Simulation summary

PET-OMat-S (machine-learned potential) gives MgMoRu$_{2}$ (space group P4/mmm, #123) an arithmetic mean of the Voigt and Reuss shear moduli of 89.94 GPa, a Young's modulus E in the Hill approximation of 228.6 GPa, a C11 of 293.8 GPa, a C12 of 146.1 GPa, a C13 of 96.18 GPa and a C33 of 248.9 GPa. DFT (PBEsol) predicts that CsRbLa2O4 (space group P-6m2) (-1.5% biaxial strain in the (0001) plane) (remark: without LO-TO splitting) has a highest phonon wavenumber at q = 0 (without LO–TO splitting) of 439 cm-1.